Calculated properties

Compound; Space group; experimental value; Method; Result
orthorhombic cadmium indium selenide; Ama2, #40; CdIn2Se4 (tetragonal pseudocubic, P-42m): density = 5.54 g/cm³; DFT-PBEsol; "density 5.509 g/cm³; mean distance to the nearest neighbour 2.590 Å; lattice constant a 8.276 Å; lattice constant b 8.259 Å; lattice constant c 11.61 Å"
tetragonal Mg₂PbPBr₃; P4/mmm, #123; -; DFT (LDA); "density 4.937 g/cm³; mean distance to the nearest neighbour 2.803 Å; lattice constant a 5.606 Å; lattice constant c 5.636 Å; mean distance from the Pb site to its 6 nearest neighbours 2.808 Å"
TaNb3P4; P3m1; -; DFT-PBE; "density 6.175 g/cm³; mean distance to the nearest neighbour 2.417 Å; lattice constant a 3.435 Å; lattice constant c 15.36 Å; mean distance from the P site to its 4 nearest neighbours 2.435 Å"
V2TaTiC4; C2/m; -; DFT-PBEsol; "density 8.183 g/cm³; mean distance to the nearest neighbour 2.086 Å; lattice constant a 9.955 Å; lattice constant b 3.010 Å; lattice constant c 5.210 Å; β of the conventional cell 100.1 °"
trigonal HfSnS₃Se; P3m1, #156; -; PBE+D3(BJ); "density 5.713 g/cm³; mean distance to the nearest neighbour 2.586 Å; lattice constant a 3.673 Å; lattice constant c 11.75 Å; mean distance from the Hf site to its 6 nearest neighbours 2.557 Å"
Fe4Pd2AlBi; R3m; -; DFT-PBEsol; "density 9.858 g/cm³; mean distance to the nearest neighbour 2.514 Å; lattice constant a 4.252 Å; lattice constant c 21.70 Å; mean distance from the Fe site to its 12 nearest neighbours 2.765 Å"
trigonal HfTiSn₃S₅Se₅; P3m1, #156; -; PBE+D3(BJ); "density 5.490 g/cm³; mean distance to the nearest neighbour 2.600 Å; lattice constant a 3.681 Å; lattice constant c 29.32 Å; mean distance from the Ti site to its 6 nearest neighbours 2.487 Å"
ScAl2BN4; Pm; -; DFT-PBE; "density 3.303 g/cm³; mean distance to the nearest neighbour 1.763 Å; lattice constant a 4.909 Å; lattice constant b 3.140 Å; lattice constant c 5.407 Å; β of the conventional cell 90.19 °"
NbMoS4; P-3m1; -; PBE+D3(BJ); "density 4.896 g/cm³; mean distance to the nearest neighbour 2.431 Å; lattice constant a 3.224 Å; lattice constant c 23.90 Å; mean distance from the Nb site to its 6 nearest neighbours 2.449 Å"
trigonal K₃NaAg₈; P3m1, #156; -; DFT-PBE; "density 5.736 g/cm³; mean distance to the nearest neighbour 3.096 Å; lattice constant a 5.853 Å; lattice constant c 9.791 Å; mean distance from the Ag site to its first shell of neighbours 3.190 Å"
hexagonal AlB₃Sb₄; P-6m2, #187; -; PBE+D3(BJ); "density 5.071 g/cm³; mean distance to the nearest neighbour 2.321 Å; lattice constant a 3.990 Å; lattice constant c 12.98 Å; mean distance from the Sb site to its 3 nearest neighbours 2.321 Å"
tetragonal Lu₂CuS₄; I4/mmm, #139; -; DFT-PBEsol; "density 6.847 g/cm³; mean distance to the nearest neighbour 2.396 Å; lattice constant a 4.300 Å; lattice constant c 14.21 Å; mean distance from the Lu site to its 9 nearest neighbours 2.950 Å"
tetragonal NaBrF; I4/mmm, #139; -; DFT (LDA); "density 3.779 g/cm³; mean distance to the nearest neighbour 2.257 Å; lattice constant a 3.415 Å; lattice constant c 18.38 Å; mean distance from the Na site to its 5 nearest neighbours 2.381 Å"
tetragonal Pb₅S₄Te; I-4m2, #119; -; DFT-PBEsol; "density 5.807 g/cm³; mean distance to the nearest neighbour 2.859 Å; lattice constant a 4.758 Å; lattice constant c 32.63 Å; mean distance from the Pb site to its 4 nearest neighbours 2.889 Å"
orthorhombic CuPtNiAl₃; Amm2, #38; -; DFT (r2SCAN); "density 8.454 g/cm³; mean distance to the nearest neighbour 2.525 Å; lattice constant a 3.064 Å; lattice constant b 4.133 Å; lattice constant c 12.35 Å; mean distance from the Cu site to its 8 nearest neighbours 2.577 Å"
rhombohedral Fe₃Pd; R-3m, #166; -; DFT (LDA); "density 9.510 g/cm³; mean distance to the nearest neighbour 2.489 Å; lattice constant a 8.121 Å; lattice constant c 2.512 Å; mean distance from the Pd site to its 8 nearest neighbours 2.495 Å"